{"compound": "calcite calcium carbonate", "space_group": "R-3c", "system": "F on the O site, site fraction 1/24", "method": "r2SCAN meta-GGA", "M_tot per cell [μ_B]": 1, "largest local spin magnetic moment μ_spin [μ_B]": 0.274}
{"compound": "ordered Sn1.5Si1.5N4", "space_group": "P-6", "system": "neutral N vacancy (next to 1 Si), 28-site supercell", "method": "mBJ", "remark": "doubtful: the moment doesn't fit the electron count, so bands are partly filled on this k-mesh", "M_tot per cell [μ_B]": 0.831, "largest local spin magnetic moment μ_spin [μ_B]": 0.170}
{"compound": "ScGa3Al2N6 (scandium gallium aluminum nitride)", "space_group": "P3m1", "system": "Sn on the Al site (site 2 of 2), 25% Sn doping", "method": "HSE03", "remark": "doubtful", "M_tot per cell [μ_B]": 0.250, "largest local spin magnetic moment μ_spin [μ_B]": 0.054}
{"compound": "NaVO2 (sodium vanadium oxide)", "space_group": "C2/m", "system": "neutral Na vacancy, biaxial ε_∥ = +1.5% in (001) ({0001} in hexagonal indices), 36 atoms/cell", "method": "GGA-PBEsol", "remark": "not the ground state", "M_tot per cell [μ_B]": 17, "largest local spin magnetic moment μ_spin [μ_B]": 1.448}
{"compound": "cubic Sn2K2O3", "system": "neutral K vacancy, 28-site supercell", "method": "GGA-PBEsol", "remark": "doubtful", "M_tot per cell [μ_B]": 0.479, "largest local spin magnetic moment μ_spin [μ_B]": 0.027}
{"compound": "Sb2SeTe2", "system": "Br on the Se site in a sheet, 25% Br-doped, at an in-plane biaxial strain of +0.75%", "method": "HSE06 hybrid DFT", "remark": "doubtful", "M_tot per cell [μ_B]": 0.499, "largest local spin magnetic moment μ_spin [μ_B]": 0.036}
{"compound": "Ca2Mg4AsN3", "space_group": "P1", "system": "La substituting for Ca (5-fold site), 1 in 6", "method": "optB88-vdW", "M_tot per cell [μ_B]": 0.926, "largest local spin magnetic moment μ_spin [μ_B]": 0.102}
{"compound": "Cs2MgZnF6 (cesium magnesium zinc fluoride)", "space_group": "Fm-3m", "system": "Sb on the Zn site, site fraction 1/4", "method": "DFT-LDA", "M_tot per cell [μ_B]": 1, "largest local spin magnetic moment μ_spin [μ_B]": 0.581}
{"compound": "cubic SrTiO3", "space_group": "Pm-3m", "system": "neutral H interstitial, 40-atom cell", "method": "PBE+U", "M_tot per cell [μ_B]": 1, "largest local spin magnetic moment μ_spin [μ_B]": 0.319}
{"compound": "HfNbS4", "space_group": "P-3m1", "system": "V substituting for Nb, 1 in 4", "method": "HSE03", "remark": "doubtful", "M_tot per cell [μ_B]": 2}
{"compound": "wurtzite cadmium monoxide", "space_group": "P63mc", "system": "Ag on the Cd site, -1% equibiaxial strain parallel to (0001), Ag doping level 12.5%", "method": "r2SCAN0", "M_tot per cell [μ_B]": 0.998, "largest local spin magnetic moment μ_spin [μ_B]": 0.303}
{"compound": "Y2Bi2Se3Te3", "space_group": "P1", "system": "Cl substituting for Se (site 1 of 3), 1 in 9", "method": "PBE+D3(BJ)", "remark": "doubtful", "M_tot per cell [μ_B]": 0.333, "largest local spin magnetic moment μ_spin [μ_B]": 0.036}
{"compound": "ordered Sb2Se1.5Te1.5", "system": "Bi on the Se site (site 3 of 3) in a sheet, site fraction 1/6", "method": "r2SCAN meta-GGA", "remark": "doubtful", "M_tot per cell [μ_B]": 1, "largest local spin magnetic moment μ_spin [μ_B]": 0.116}
{"compound": "LiLa4AuO8", "space_group": "Cmmm", "system": "neutral La vacancy (site 2 of 2), 28-atom cell", "method": "GGA-PBEsol", "M_tot per cell [μ_B]": 2.998, "largest local spin magnetic moment μ_spin [μ_B]": 0.369}
{"compound": "K2SnGeSb2", "space_group": "P3m1", "system": "Bi substituting for Sn (site 1 of 2), 1 in 8", "method": "r2SCAN+D3(BJ)", "remark": "doubtful", "M_tot per cell [μ_B]": 0.352, "largest local spin magnetic moment μ_spin [μ_B]": 0.034}
{"compound": "Zn2PBr", "space_group": "R3m", "system": "neutral Br vacancy, 28-atom cell", "method": "GGA-PBEsol", "remark": "doubtful: the moment doesn't fit the electron count, so bands are partly filled on this k-mesh", "M_tot per cell [μ_B]": 0.505, "largest local spin magnetic moment μ_spin [μ_B]": 0.032}